Calculations on lithium palladium oxide (Li2PdO2) in Immm, orthorhombic ((100) in-plane biaxial strain of +3%) with GGA-PBE yield a static relative permittivity of 12.2.

With vdW-DF-cx, we obtain for ordered Hf0.5Zr0.5Cl4 in P2, monoclinic (4 GPa) a cell volume per atom of 22.4 Å³ per atom.

Calculations on alpha-alane (aluminum trihydride) (3 GPa) with WC yield a minimum optical phonon frequency ω_min at the Γ point (imaginary modes negative) of 275.2 cm⁻¹.

Calculations on PbSrSn2O6 in P4/mmm with r²SCAN (remark: doubtful) yield a mh* (harmonic average over directions) of 1.347 m_e.

With GGA-PBEsol, we obtain for iron nickel boride (FeNiB) in Ima2, orthorhombic a length of lattice vector a of 4.196 angstrom, a cell length b of 5.002 angstrom, a c lattice constant of 4.972 angstrom, a volumetric mass density of 7.979 g/cc, an average nearest-neighbor distance ⟨dNN⟩ of 2.117 angstrom and a d_min(B–first shell) of 2.098 angstrom.

Calculations on Ta2Nb3C2N3 in Amm2, orthorhombic ((001) in-plane biaxial strain of +3.6%) with GGA-PBEsol yield a N(E) within ~0.2 eV of EF of 0.517 states/eV per atom, a strain energy Es of 58.49 meV/atom and an average in-plane stress (tensile positive) of 22.76 GPa.

Calculations on EuCoNiBi2 intermetallic in P4/nmm, tetragonal with PBE+U yield a length of lattice vector a of 4.698 angstrom and a c lattice constant of 10.21 angstrom.

With GGA-PBE, we obtain for HfSiC2 in P3m1, trigonal a length of lattice vector a of 3.314 angstrom, a c lattice constant of 16.70 angstrom, a volumetric mass density of 7.228 g/cc and an average nearest-neighbor distance ⟨dNN⟩ of 1.997 angstrom.

Calculations on Ge2SiN4 in P2_1/m, monoclinic with HSE06@PBE yield a calculated smallest valence-to-conduction band gap at the same k-point of 4.686 eV.

With GGA-PBEsol, we obtain for magnesium chromium oxide (MgCrO2) in R-3m, rhombohedral (remark: not the ground state) a total magnetic moment per atom of 0.54 Bohr magnetons per atom.

With LDA, we obtain for titanium platinum nickel silicide (Ti2PtNiSi4) in Pm, monoclinic ((001) in-plane biaxial strain of +0.5%) a cell volume per atom of 14.2 Å³ per atom.

With GGA-PBE, we obtain for a two-dimensional structure of germanium(II) sulfide (+1.5% equibiaxial in-plane strain) a strain energy Es of 1.939 meV/atom and an average in-plane stress σ2D (+ tensile, − compressive) of 0.646 N/m.

Calculations on Ni6SbSe2 in I4mm with PET-OMat-S (machine-learned potential) yield a Hill-averaged shear modulus GH of 39.35 GPa, an E_VRH of 106.2 GPa, a C11 of 161.8 GPa, a C12 of 89.44 GPa, a C13 of 95.85 GPa and a C33 of 174.6 GPa.

With revTPSS, we obtain for calcium selenate in F-43m, cubic an electron band mass of 0.42 m_e.

Calculations on niobium tin oxide (NbSnO4) in P2/c, monoclinic with GGA-PBEsol yield a cell volume per atom of 12.3 Å³ per atom.

Calculations on HfTiSSe3 in P3m1 (+0.75% uniaxial strain along [11-20]) with PBE+D3(BJ) yield a length of lattice vector a of 3.580 angstrom, a c lattice constant of 11.78 angstrom, a volumetric mass density of 6.267 g/cc, an average nearest-neighbor distance ⟨dNN⟩ of 2.560 angstrom, a d_min(Hf–first shell) of 2.519 angstrom and a longest Hf–neighbour distance in the first coordination sphere of 2.657 angstrom.

Calculations on cesium lithium tantalum oxide (CsLiTa2O6) in Fm-3m, cubic with MACE-MPA-0+D3(BJ) (machine-learned potential) yield a formation enthalpy of -2.65 eV per atom.

With PET-MAD-S 1.6+D3(BJ) (machine-learned potential), we obtain for antimony(III) bromide in C2/m, monoclinic (-2.4% strain applied along the [100] axis) a strain energy Es of 1.346 meV/atom and a σ (uniaxial, tension positive) of -0.542 GPa.

Calculations on ScAg2Cd intermetallic in Fm-3m, cubic with revPBE yield a calculated VBM–CBM gap of 0.00 eV.

With GGA-PBEsol, we obtain for Ga3AlAs4 in I-42m (+0.5% biaxial strain in the (100) plane) a cell volume per atom of 23.1 Å³ per atom.

With SevenNet-l3i5 (machine-learned potential), we obtain for rock-salt tin antimonide in Fm-3m, cubic ((001) in-plane biaxial strain of +0.8%) a strain energy Es of 1.342 meV/atom and an average in-plane stress (tensile positive) of 0.890 GPa.

With GGA-PBE, we obtain for hexagonal silver nickel oxide in P6_3/mmc, hexagonal a calculated VBM–CBM gap of 0.00 eV.

With r²SCAN, we obtain for calcite-type GaBO3 in R-3c a minimum optical phonon frequency ω_min at the Γ point (imaginary modes negative) of 222.7 cm⁻¹.

With r²SCAN, we obtain for Co4B3 in C2/c (at 7.5 GPa) a total magnetic moment per atom of 0.46 Bohr magnetons per atom.